Computed values

crystal  space group  case  theory  remark  result
gas-phase reaction e + MgF2 → MgF + F⁺ + 2e  -  -  CCSD(T)//ωB97X-D3(BJ)  not checked against measurements  Eth (thermochemical, 0 K) 23.37 eV
bare Ru(0001) surface  -  surface Ru atom (bonded to H and 9 Ru, and to C and Si of the adsorbate; 0.1 Å above the adsorbate-free surface's top heavy atom; one of 2 alike) beside reacted SiHMe3 (split into C3H9Si (on Ru) and H (on Ru)), coverage 0.99 × 10¹⁴ cm⁻²  r²SCAN on r²SCAN+rVV10 geometries  other products may be lower  Ru Bader charge (ground state) 0.02 e; Bader charge of Ru with the core hole (hole charge included) -0.25 e
a-InGaO (In:Ga = 3:1)  -  O atom (of a hydroxyl; neighbours Ga at 2.12 Å (which has 5 O), In at 2.23 Å (5 O), In at 2.25 Å (5 O); H at 0.989 Å; 0.99 Å from the defect) at interstitial H (charge +1; as a hydroxyl; nearest metals In at 2.4 Å, Ga at 2.6 Å, In at 2.7 Å, In at 2.9 Å and Ga at 3.2 Å)  DFT-r2SCAN  not checked against measurements; a learned potential made the glass; without the cell's charged background, about 0.2 eV higher per unit of positive charge; with the core hole its sign may differ  O 1s XPS binding energy shift (initial-state approximation) referenced to the mean of all O sites in the defect-free film 1.65 eV; initial-state O 1s core-level binding energy shift relative to the same atom in the defect-free structure 1.69 eV
amorphous In-Ga-Zn oxide (In:Ga:Zn = 1:1:2)  -  Zn atom (neighbours O at 1.88, 1.93 and 2.26 Å; H at 1.67 and 1.69 Å; nearest metal Ga at 2.78 Å; 1.67 Å from the defect) at an O vacancy holding two H (charge +1; as two H on metals; the missing O was bonded to 1 In and 3 Zn; nearest metals Zn at 1.8 Å, Zn at 2.1 Å, In at 2.1 Å, Zn at 2.6 Å and Zn at 3.5 Å)  LAK on r²SCAN geometries  a learned potential made the glass; the isotropic part lacks core polarization; this form is never the stable one in HSE06  Fermi contact term a_iso for ⁶⁷Zn -58.0 MHz; principal ⁶⁷Zn hyperfine coupling constant of smallest magnitude -44.3 MHz; principal ⁶⁷Zn hyperfine coupling constant of intermediate magnitude -51.1 MHz; principal value of A(⁶⁷Zn) with the largest magnitude -78.6 MHz
γ''-NbNi3  I4/mmm  r2SCAN structure  PBEsol + Boltzmann transport with a constant relaxation time  the same calculation in r2SCAN missed its lab check on Hall coefficients for a constant mean free path  weak-field ordinary Hall coefficient at 295 K with the magnetic field along the a axis 0.869 ×10⁻¹⁰ m³/C; ordinary weak-field Hall coefficient at 295 K with the field along the c axis (negative for electron-like carriers) 3.51 ×10⁻¹⁰ m³/C; low-field ordinary Hall constant at 295 K, averaged over field directions (positive if hole-like) 1.75 ×10⁻¹⁰ m³/C
SiC  F-43m  PKA on the C sublattice, single 46.9 eV recoil event, 4 Si nearest neighbours, 184-atom supercell at 0 K, initial velocity ~3° from [-1-1-1] and 3° from the vector to one of those neighbours, aimed to miss the Si atom 1.9 Å ahead by 0.1 Å  r²SCAN molecular dynamics  -  time of maximum potential energy 53.0 fs; PKA displacement at the potential energy maximum 1.85 Å; minimum C–C distance reached in the cell 1.41 Å; minimum C–Si pair separation r_min attained in the simulation box 1.01 Å; minimum Si–Si distance reached in the cell 1.90 Å
Co_Si substitutional defect at the Σ11 (113) symmetric [1-10]-tilt grain boundary in fluorite CoSi2  -  antisite atoms at a planar density of 1 per 0.94 nm²  DFT-r2SCAN  not checked against measurements; the host has moments that may be an artifact; the fracture surfaces are metastable  Rice-Wang change in cleavage energy per antisite atom, negative when the antisite atom embrittles, with the atom kept in the surface site it has on cleavage 0.59 eV; change in the work of separation per area (antisite atom left where the cleavage finds it) 0.10 J/m²; free-surface segregation energy from a substitutional site in bulk CoSi2 (negative if bound) (antisite atom left where the cleavage finds it) -0.31 eV
sublimation 1/2 Ru2(C5H4Me)2(CO)4(s) → RuC8H7O2(g)  -  molecular crystal, space group P21/c, Z = 2 in the primitive cell  r²SCAN-D4//rev-vdW-DF2  the same calculation in rev-vdW-DF2 missed its lab check on differences between like compounds  electronic sublimation energy (no vibrational corrections) 183.5 kJ mol⁻¹; ΔH_sub(298 K) estimated as ΔE_static − 2RT 178.5 kJ mol⁻¹
the aqueous cleavage of the Si-O bond of Si(CH3)(OH)2-OSiH3 (a cluster model of a low-k organosilicate) by HO2⁻ (keeping its O-O bond)  -  3 further explicit waters, etchant at 1 mol/L, associative path  ωB97M-V/SMD//B3LYP-D4  this method missed its lab check  Gibbs energy of activation at 25 °C taken as the largest increase from the reactants or any preceding minimum 59.8 kJ mol⁻¹; decadic logarithm of the Eyring–Polanyi rate per bond in s⁻¹ at 25 °C with etchant at 1 mol dm⁻³ 2.3; decimal logarithm of the second-order Eyring rate coefficient per bond in dm³ mol⁻¹ s⁻¹ at 25 °C and infinite dilution 3.9
rhodplumsite (Rh3Pb2S2)  -  r2SCAN-optimized geometry  r²SCAN + Boltzmann transport with a constant mean free path  not checked against measurements  relative resistivity change in a transverse magnetic field (orbital effect, averaged over three axes, B times mean free path of 100 T nm) 1.6 %; relative resistivity change in a transverse magnetic field (orbital effect, averaged over three axes, B times mean free path of 1000 T nm) 44 %; ordinary (orbital) longitudinal magnetoresistance averaged over three axes at a field–mean-free-path product of 100 T nm 1.1 %; ordinary (orbital) longitudinal magnetoresistance averaged over three axes at a field–mean-free-path product of 1000 T nm 28 %
the gas-phase reaction TeH(NEtMe) → Te + HNEtMe  -  -  ωB97M(2)//PBE0-D3(BJ)  not checked against measurements; the products need a change of spin  Δ‡H at 298 K (one step) 133.7 kJ mol⁻¹
ethylbenzene/Mo(110) adlayer system  -  1.75 nm² cell, PhEt: ethylbenzene  rev-vdW-DF2  not checked against measurements; at best metastable in rev-vdW-DF2; a forced packing, past saturation  integral adsorption energy per adsorbate at 3.4 nm⁻² (negative if bound) -1.39 eV